Computed values

Ir + Pt system (two neutral atoms in free space), most stable electronic state found, E = 0 for the dissociated atoms by scalar-relativistic LDA (remark: not checked against measurements) -> interaction energy at a separation of 0.45 Å 7849.0 eV, interaction energy at a separation of 0.5 Å 5463.7 eV, interaction energy at a separation of 0.6 Å 2793.7 eV, interaction energy at a separation of 0.7 Å 1541.7 eV, interaction energy at a separation of 0.8 Å 885.3 eV, interaction energy at a separation of 0.9 Å 521.7 eV